DFT results

r2SCAN+rVV10 run on BiSb2Te3 (space group P-3m1, No. 164) finished: daylight transmittance at a film thickness of 10 nm = 7 %, −ε_1/ε_2 at 633 nm = 0.00, optical reflectivity at a wavelength of 633 nm = 70 %, absolute reflectance anisotropy between polarizations at 633 nm = 2 points, avg. imaginary dielectric constant from band-to-band transitions (800–2500 nm) = 28.1, volume-normalized absorption cross-section of a small spherical particle in water, averaged over λ = 700–1350 nm = 1.6 μm² per μm³
r²SCAN run on Pb4Sb2Te (space group R-3m) finished: daylight transmittance at a film thickness of 10 nm = 8 %, −ε_1/ε_2 at 350 nm = 1.99, optical reflectivity at a wavelength of 350 nm = 78 %, absolute reflectance anisotropy between polarizations at 350 nm = 3 points
r2SCAN+D4 run on ZrTe2Se (space group P2_1/m, No. 11) finished: daylight transmittance at a film thickness of 10 nm = 36 %, photon-energy span of the hyperbolic band = 0.00 eV, C*_ab = 3, L* colour parameter = 72, CIELAB red–green component = 0.00, CIELAB yellow-blue coordinate b* = 3
r2SCAN+rVV10 run on Hg4Se3S (space group Pmn2_1, No. 31) finished: daylight transmittance at a film thickness of 10 nm = 56 %, −ε_1/ε_2 at 1064 nm = 0.00, optical reflectivity at a wavelength of 1064 nm = 27 %, absolute reflectance anisotropy between polarizations at 1064 nm = 0 points
r²SCAN run on SrIn (space group Fdd2, No. 43) finished: daylight transmittance at a film thickness of 10 nm = 25 %, −ε_1/ε_2 at 633 nm = 0.34, optical reflectivity at a wavelength of 633 nm = 62 %, absolute reflectance anisotropy between polarizations at 633 nm = 6 points, avg. imaginary dielectric constant from band-to-band transitions (800–2500 nm) = 32.2, volume-normalized absorption cross-section of a small spherical particle in water, averaged over λ = 700–1350 nm = 3.8 μm² per μm³
r2SCAN+rVV10 run on Ga2BiSb (space group I-42d, No. 122) finished: daylight transmittance at a film thickness of 10 nm = 32 %, −ε_1/ε_2 at 633 nm = 0.00, optical reflectivity at a wavelength of 633 nm = 46 %, absolute reflectance anisotropy between polarizations at 633 nm = 2 points, redness minus yellowness (a* − b*) = 4.0
r²SCAN run on LiScGe (space group P-62m, No. 189) finished: daylight transmittance at a film thickness of 10 nm = 20 %, −ε_1/ε_2 at 633 nm = 0.00, optical reflectivity at a wavelength of 633 nm = 53 %, absolute reflectance anisotropy between polarizations at 633 nm = 2 points, avg. imaginary dielectric constant from band-to-band transitions (800–2500 nm) = 15.3, volume-normalized absorption cross-section of a small spherical particle in water, averaged over λ = 700–1350 nm = 3.3 μm² per μm³
r2SCAN+D4 run on titanium(II) selenide (TiSe) (space group P-6m2, No. 187) finished: daylight transmittance at a film thickness of 10 nm = 25 %, photon-energy span of the hyperbolic band = 0.00 eV, C*_ab = 6, L* colour parameter = 75, CIELAB red–green component = -3, CIELAB yellow-blue coordinate b* = 5
r2SCAN+rVV10 run on BiSnTe (space group P-3m1, No. 164) finished: daylight transmittance at a film thickness of 10 nm = 15 %, −ε_1/ε_2 at 633 nm = 0.11, optical reflectivity at a wavelength of 633 nm = 64 %, absolute reflectance anisotropy between polarizations at 633 nm = 3 points, avg. imaginary dielectric constant from band-to-band transitions (800–2500 nm) = 39.0, volume-normalized absorption cross-section of a small spherical particle in water, averaged over λ = 700–1350 nm = 2.7 μm² per μm³
r²SCAN run on Ga3SiO6 (space group R-3, No. 148) finished: daylight transmittance at a film thickness of 10 nm = 96 %, −ε_1/ε_2 at 633 nm = 0.95, optical reflectivity at a wavelength of 633 nm = 41 %, absolute reflectance anisotropy between polarizations at 633 nm = 61 points, avg. imaginary dielectric constant from band-to-band transitions (800–2500 nm) = 11.0, volume-normalized absorption cross-section of a small spherical particle in water, averaged over λ = 700–1350 nm = 26.8 μm² per μm³
r²SCAN run on Ag2CdGeO4 (space group I-4) finished: daylight transmittance at a film thickness of 10 nm = 83 %, −ε_1/ε_2 at 633 nm = 0.00, optical reflectivity at a wavelength of 633 nm = 17 %, absolute reflectance anisotropy between polarizations at 633 nm = 0 points, redness minus yellowness (a* − b*) = 1.0
r²SCAN run on BaTiSb (space group P4/nmm, No. 129) finished: daylight transmittance at a film thickness of 10 nm = 47 %, −ε_1/ε_2 at 555 nm = 0.00, optical reflectivity at a wavelength of 555 nm = 36 %, absolute reflectance anisotropy between polarizations at 555 nm = 25 points